First-principles data

r²SCAN+rVV10 gives originally adsorbate-free β-Si$_{3}$N$_{4}$(10-10) following uptake of 6.0 H atoms nm⁻² (surface unit cell of 1.32 nm²) (remark: a rebuilt layer, which a real surface needn't reach; from a provisional projection) an initial-state average ICOHP of the back bonds to N left unbroken, for surface Si that gains 1 added H neighbours of -9.26 eV and a mean ICOHP of the intact Si–N back bonds after modification, for surface Si bonded to 1 added H of -7.87 eV.
r²SCAN+rVV10 gives initially bare cubic TaN(100), after adsorbing 5.2 O per nm² (0.77 nm² cell) (remark: a rebuilt layer, which a real surface needn't reach; from a provisional projection; the starting surface has a lower form) an initial-state average ICOHP of the back bonds to N left unbroken, for surface Ta that gains 2 added O neighbours of -4.00 eV and a mean ICOHP of the intact Ta–N back bonds after modification, for surface Ta bonded to 2 added O of -6.16 eV.